First-principles data

| formula | symmetry | system | functional | remark | result |
|---|---|---|---|---|---|
| Ir | No. 225 | under uniaxial tension along [111], all other stress components relaxed | DFT (PBEsol) | - | true tensile stress (at 1% tensile strain) 6.60 GPa; true tensile stress (at 2.5% tensile strain) 15.6 GPa; true tensile stress (at 5% tensile strain) 28.3 GPa; true tensile stress (at 7.5% tensile strain) 38.3 GPa |
| Ga$_2$O$_3$ in the amorphous phase | - | O atom (bonded to 3 Ga at 1.83 to 1.91 Å) (the lower in coupling of 2 such), pristine, quenched model 2 | HSE06 on r²SCAN geometries | such values missed their lab check; a learned potential made the glass | quadrupole coupling C_Q of ¹⁷O 5.82 MHz |
| gas-phase reaction SiMe3Cl + NH3 → SiMe2Cl(NH2) + CH4 | - | - | PBE0-D3(BJ) | - | reaction enthalpy at 298 K -58.9 kJ/mol; reaction entropy at 298 K and 1 bar -1 J/(mol K) |
| gaseous SbH2(NMe2) | - | name: (dimethylamido)dihydridoantimony | ωB97X-D3(BJ) | - | shortest Sb-H distance (center to ligand) 1.703 Å; longest Sb-H distance (center to ligand) 1.720 Å; Sb-N distance 2.021 Å; H-Sb-H angle 91 degrees; smallest H-Sb-N angle 94 degrees; largest H-Sb-N angle 97 degrees |
| m-ZrO$_2$($\bar{1}$11) fluorinated to 18.0 F per nm² | - | reaction Zr* + 4 F* + HI(g) → Zr vacancy + ZrF3I(g) + HF(g) at a top Zr atom (originally bonded to already come out onto the surface, 6.4 Å from its site, and has 6 F), for a reconstructed variant of the surface, lateral cell area 1.33 nm² | RPBE//r²SCAN+rVV10 | r2SCAN+rVV10 missed its lab check on which materials etch; the surface has many rebuilt forms, and lower ones may exist; the surface is metastable, as it has a lower form | overall reaction energy per atom removed 1.26 eV |
| gaseous SbF | - | name: antimony monofluoride | binary-encounter-Bethe (BEB) theory on Hartree-Fock orbitals with an ωB97M-V threshold | not checked against measurements | total electron-impact ionization cross section at 10 eV 0.401 Å²; total electron-impact ionization cross section at 12 eV 0.960 Å²; total electron-impact ionization cross section at 15 eV 1.69 Å²; total electron-impact ionization cross section at 20 eV 2.79 Å²; total electron-impact ionization cross section at 30 eV 4.28 Å²; total electron-impact ionization cross section at 50 eV 5.26 Å² |
| Cr_Se point defect in suspended monolayer 2H-MoSe$_2$ | - | - | hybrid DFT (HSE06) | such values missed their lab check | transition level above valence band (+1/0) 0.39 eV; transition level below conduction band (+1/0) 1.59 eV; transition level relative to the vacuum level (+1/0) -5.33 eV; transition level above valence band (0/-1) 1.22 eV; transition level below conduction band (0/-1) 0.76 eV; transition level relative to the vacuum level (0/-1) -4.51 eV |
| gaseous Hf(OSi(NH2)3)I3 | - | - | ωB97X-D3(BJ) | - | dipole moment 6.74 D |
| the reaction C2H4* → CH2CH* + H* on Si-terminated IrSi(011) (axes b < a < c) | - | - | harmonic transition-state theory on RPBE//rev-vdW-DF2 | - | log10 of the forward rate constant in s⁻¹ (200 °C) 5.8; log10 of the forward rate constant in s⁻¹ (300 °C) 7.1; log10 of the forward rate constant in s⁻¹ (400 °C) 7.9; log10 of the backward rate constant in s⁻¹ (300 °C, per site at unit coverages) 8.2; log10 of the reaction probability per collision from the gas (300 °C) -6.4 |
| MeNH2 adsorbed on amorphous HfO2 with 6.7 OH per nm² | - | coverage 0.84 per nm², intact | r²SCAN+rVV10 | one small patch, and a learned potential made the glass | deformation energy of the surface 0.22 eV; deformation energy of the adsorbate 0.01 eV; interaction energy of the deformed adsorbate and surface -1.49 eV; nonlocal dispersion term of the adsorption energy -0.30 eV |
| the aqueous cleavage of the Zn-O bond of Zn(OH)(H2O)2-OZn(OH)(H2O)2 (a cluster model of an oxide of In, Ga, Zn or Sn, such as IGZO or ITO) by HF with H3O⁺ | - | 3 further explicit waters, etchant at 1 mol/L, its parts already together, a path on which the metal first binds the new group | LC-ωPBE-D3(BJ)/SMD//B3LYP-D4 | this method missed its lab check; the change with temperature is unreliable; the metal has fewer neighbors than in many solids, so may react far more easily than its film; the metal may hold too few waters; ωB97M-V's barriers on metals are below measured ones; forms with a further bridge, which can be much lower, were left out | log10 of the Eyring rate per bond in s⁻¹ (80 °C, 1 mol/L of preassociated etchant) 7.9 |
| 3C-SiC | F-43m | vacancy of Si, 3C polytype, charge -1, spin 3/2, about Td symmetry, nucleus: Si with 4 C at 1.89 Å, 3.46 Å from the atom with the most spin, mean of 12 alike | PBEsol on HSE06 geometries | - | net spin on the atom (in its Voronoi cell) 0.000 electrons |
| TiN(001)/amorphous ZrO$_2$/TiN(001) | - | N atom (bonded to 6 Ti at 2.11 to 2.13 Å; 4.2 Å into the electrode from the electrode's outer plane) in a stack | LAK ΔSCF on r²SCAN geometries | atoms' shifts narrowly missed their lab check; one small model of the interface; the stack has a lower, rebuilt form | core-level N 1s binding energy (from the Fermi level, calibrated to one measured line) 397.11 eV; core-level N 1s binding-energy shift (relative to the mean line inside the electrode) 0.02 eV |
| dissociation of adsorbed AlH(CH$_3$) into adsorbed Al(CH$_3$) and H on the Al/Ir-terminated IrAl(110) surface | - | - | rev-vdW-DF2 | this method missed its lab check; a bond is so stretched that an adsorbate may be little more than its pieces | activation barrier from the adsorbed reactant 0.15 eV |
| α-cristobalite SiO2(101) with 4.9 single silanols per nm² | - | etch step (*O)3Si(OH) + HF(g) + H2O(g) → (*O)2SiF(OH) + *OH + H2O(g) (HF breaking the Si-O back bond, with H2O as the proton's relay), 1.63 nm² cell | ωB97M-V//r²SCAN+rVV10 | not checked against measurements; a better way to the gas may need less | desorption energy of the gaseous product 0.47 eV |
| amorphous In2O3 | - | In atom (bonded to 5 O at 2.04 to 2.36 Å), defect-free, quenched sample 3 | DFT (r2SCAN) | such values missed their lab check, which had only other elements; a learned potential made the glass | quadrupole coupling C_Q of ¹¹⁵In 85 MHz; field-gradient asymmetry η 0.62 |